Simulation summary

rhombohedral LaSrAsSe (space group R3m), Bi-on-Se substitution (Bi_Se), site fraction 1/7
functional: rSCAN
remark: doubtful
net spin moment of the cell: 1 μB

alpha-cristobalite SiO2 (space group P41212), Zn substituting for Si, 1 in 8
functional: GGA-PBEsol
net spin moment of the cell: 2 μB
largest spin moment on one atom: 0.293 μB

monoclinic Ga2Ag2S3Te (space group C2), Pb-on-Ga substitution (Pb_Ga), site fraction 1/8
functional: DFT-LDA
remark: doubtful
net spin moment of the cell: 0.095 μB
largest spin moment on one atom: 0.009 μB

Ba2OFAt (space group C2/m), K substituting for Ba (5-fold site), 1 in 12
functional: r2SCAN meta-GGA
net spin moment of the cell: 1 μB
largest spin moment on one atom: 0.492 μB